DFT results

Crystal; Space group; Method; Formation energy per atom [eV atom⁻¹]
Ag2MnS3; Cc; DFT-r2SCAN; -0.36
BaNi2SbAs; P4/nmm; DFT-r2SCAN; -0.61
Sc3MgPd4; I4/mmm; DFT-r2SCAN; -0.87
Y2IrZn; P21/m; DFT-r2SCAN; -0.69
La3CuSn2; Pnma; DFT-r2SCAN; -0.74
La3YCu2O8; P4mm; DFT-r2SCAN; -2.89
CrFe14Al; P4/mmm; DFT-r2SCAN; -0.03
La3Ru2Zn9; Immm; DFT-r2SCAN; -0.31
NbVGaC; P-6m2; DFT-r2SCAN; -0.56
BaNiScS3; Cmcm; DFT-r2SCAN; -1.83
Ti5Sn3As; P63/mcm; DFT-r2SCAN; -0.59
Sr2Ti13O22; C2; r2SCAN+U; -3.20
Ti4SnC2S; P-6m2; DFT-r2SCAN; -1.11
C3H4KN9O3; P-1; r2SCAN+rVV10; -0.15
C11H14Ag2I3NS2; P-1; r2SCAN+rVV10; -0.10
Fe2MoO4; C2/m; r2SCAN+U; -1.73